First-principles data

r2SCAN+rVV10 predicts that the reaction [C5H7O2]* + Mo(NMe2)4 → NMe2* + [C5H7O2]Mo(NMe2)3* (Mo(NMe2)4 = tetrakis(dimethylamido)molybdenum) at a full inhibitor layer of acetylacetone (enol) (bound by Hacac → C5H7O2* + ½ H2; 3.4 per nm²), less one molecule per cell, on bare (100) face of TiN (lateral cell area: 1.78 nm²) (remark: an unconfirmed saddle; other bonds change too) has a transition-state Mo–O distance (reacting atoms) of 2.07 Å, a transition-state N–Ti distance (reacting atoms) of 2.57 Å and a transition-state Mo–N distance (reacting atoms) of 2.28 Å.